Crystal; Case; Theory; net atomic charge of germanium in the Hirshfeld scheme [e]; Lowest sum of Hirshfeld atomic charges over one CH3 ligand [e]; Most positive net charge on a single CH3 ligand from Hirshfeld population analysis [e]; Hirshfeld charge on the benzyl ligand [e]; Hirshfeld spin density on Ge; Lowest spin population on any one methyl ligand from Hirshfeld analysis
gaseous GeMe3(CH2Ph)⁺; doublet, cation of: (benzyl)trimethylgermane; ωB97X-D3(BJ); 0.47; -0.02; 0.00; 0.56; 0.11; 0.01